Calculated properties

| Crystal | Symmetry | Case | Method | Remark | Result |
|---|---|---|---|---|---|
| LaCr2SiGeC | P4mm | - | vdW-DF2 | - | average DOS within approximately ±0.2 eV of the Fermi level 0.618 states/eV per atom; electron spin polarization in an energy window around E_F -1.56 %; maximum atom-resolved spin moment 0.749 Bohr magnetons |
| TiMo₅Ge₂ | P4̄m2 | - | r2SCAN | - | average DOS within approximately ±0.2 eV of the Fermi level 0.449 states/eV per atom |
| AgCu₃Al₆ | P3m1 | - | WC | - | average DOS within approximately ±0.2 eV of the Fermi level 0.266 states/eV per atom |
| In₂Bi₃Sb | P6̄m2 | uniaxially strained by -3% along [0001] | SCAN | doubtful: the k-mesh, or the interpolation on it, may be too coarse | average DOS within approximately ±0.2 eV of the Fermi level 0.483 states/eV per atom |
| TiTe₃ | P4/mmm | (110) biaxial strain, ε = -1% | vdW-DF2 | - | average DOS within approximately ±0.2 eV of the Fermi level 0.736 states/eV per atom; average Fermi velocity 5.377 10⁵ m/s; electron spin polarization in an energy window around E_F 59.51 %; maximum atom-resolved spin moment 1.971 Bohr magnetons |
| Cr₄AuGeC₂ | P6̄m2 | - | r2SCAN | - | average DOS within approximately ±0.2 eV of the Fermi level 0.872 states/eV per atom; G_H 86.19 GPa; Young's modulus (Voigt–Reuss–Hill average) 228.3 GPa; elastic tensor component C11 348.0 GPa; elastic tensor component C12 144.3 GPa; elastic tensor component C13 154.9 GPa |
| HfPd8 | I4/mmm | - | LDA (VWN) | - | average DOS within approximately ±0.2 eV of the Fermi level 0.970 states/eV per atom |
| NbMo | C2/m | - | HSEsol | - | average DOS within approximately ±0.2 eV of the Fermi level 0.492 states/eV per atom; G_H 80.22 GPa; Young's modulus (Voigt–Reuss–Hill average) 216.6 GPa; polycrystalline Poisson's ratio ν (Hill average) 0.350; speed of sound (longitudinal, polycrystalline) 5.989 km s⁻¹; transverse acoustic velocity v_T in polycrystalline form 2.876 km s⁻¹ |
| NbW₂Mo₄ | C2/m | uniaxially strained by -0.8% along [001] | r2SCAN | - | average DOS within approximately ±0.2 eV of the Fermi level 0.449 states/eV per atom; axial stress under uniaxial loading (tensile positive) -2.455 GPa |
| NiWSb₂ | P6₃/mmc | - | LDA+SOC | - | average DOS within approximately ±0.2 eV of the Fermi level 0.449 states/eV per atom |
| Sr₂CuPd₃P₄ | P4̄m2 | under biaxial strain of +3% in the (001) plane, other dimensions fixed | LDA | doubtful | average DOS within approximately ±0.2 eV of the Fermi level 0.409 states/eV per atom |
| Ta₆InBi | Pm3̄ | - | AM05 | - | average DOS within approximately ±0.2 eV of the Fermi level 1.218 states/eV per atom |
| PtPd₂NiGe₄ | Pm | uniaxially strained by +4.5% along [001] | HSE12s | - | average DOS within approximately ±0.2 eV of the Fermi level 0.249 states/eV per atom |
| Y₃CuSe₆ | P1̄ | uniaxially strained by +1% along [001] | PBEsol | - | average DOS within approximately ±0.2 eV of the Fermi level 0.224 states/eV per atom; E_strain 0.439 meV per atom; axial stress under uniaxial loading (tensile positive) 0.537 GPa |
| MnFe₄Pd₂Ni | P4/mmm | uniaxially strained by +1.2% along [100] | PBEsol | - | average DOS within approximately ±0.2 eV of the Fermi level 0.833 states/eV per atom; electron spin polarization in an energy window around E_F -11.58 %; maximum atom-resolved spin moment 2.924 Bohr magnetons; E_strain 1.140 meV per atom; axial stress under uniaxial loading (tensile positive) 2.631 GPa |
| Hf3B2N | P-3m1 | +2.4% uniaxial strain along [0001] | r2SCAN | - | average DOS within approximately ±0.2 eV of the Fermi level 0.313 states/eV per atom; E_strain 7.055 meV per atom; axial stress under uniaxial loading (tensile positive) 6.800 GPa |